Simulation summary

Formula  Space group  Theory  Bulk modulus K [GPa]
Cu6CrO8  Fm-3m  r2SCAN  159
ye'elimite (calcium sulfoaluminate)  I-43m  r2SCAN  94
Gd2CoSn4  Amm2  r2SCAN  69
pyrite-type palladium pernitride  -  r2SCAN  67
Sc2GeS  R-3m  r2SCAN  86
Zn4SeS3  R3m  r2SCAN  75
Ti2NbC  C2/m  r2SCAN  158
Ca4As2S  I-42d  r2SCAN+rVV10  50
Th3AlC3  P4/mmm  r2SCAN  134
Ca3Ge  Pm-3m  r2SCAN  33
SrB4O6F2  P-1  r2SCAN  27
Mn2SiB2  P4/mbm  r2SCAN  168